[r²SCAN] CuAlBr4 in P-42c, no. 112, zinc on the aluminum site, 1/4 substitution: highest spin magnetic moment among all atomic sites = 0.182 Bohr magnetons